Cs2CaCd2S4 (C2/m, No. 12)
functional: GW (G0W0@r²SCAN)
calculated smallest direct gap: 3.526 eV

Mg2AlSbN4 (Pmn21)
functional: GW (G0W0@PBEsol)
calculated smallest direct gap: 3.221 eV

ZrBi2 (Pnma)
functional: PET-OMat-S (machine-learned potential)
energy of formation: -0.24 eV per atom

Ag2GeSiTe4 (Ama2)
functional: r2SCAN
energy of formation: 0.00 eV per atom

C20H10Cl8O4 (P-1, No. 2)
functional: rVV10
energy of formation: -0.30 eV per atom

RuIrNi4Al2C (P4/mmm, No. 123), uniaxial [110] strain of +1.2%
functional: SevenNet-0 (machine-learned potential)
volume: 11.8 Å³ per atom

copper cadmium germanium sulfide (Pmn21, No. 31), at a pressure of 12 GPa
functional: r2SCAN
onset of strong absorption (10 per μm): 2.661 eV
reflectance at 589 nm: 26.09 %
refractive index at 589 nm: 3.079
extinction coefficient at 589 nm: 0.160
refractive index at 193 nm: 2.521
extinction coefficient at 193 nm: 1.657

Rh3Ni3Ru2Al8 (P4mm, No. 99)
functional: LDA
remark: doubtful: it includes the strain energy of another functional's geometry
energy of formation: -0.86 eV per atom

Ag4SrCS (P-6m2, No. 187)
functional: PBEsol
volume: 20.3 Å³ per atom

Sc6WO12 (R-3, No. 148), (0001) in-plane biaxial strain of +2.4%, no out-of-plane cell relaxation
functional: PET-OMAD-S+D3(BJ) (machine-learned potential)
energy relative to the unstrained cell: 15.08 meV/atom
mean in-plane stress, positive in tension: 8.585 GPa

AgZn5 (P4/mmm, No. 123)
functional: OFR2
calculated band gap: 0.00 eV

zirconium germanate (I41/a, No. 88), -1.5% (001) biaxial strain
functional: r2SCAN
strain normal to the (001) plane: 1.367 %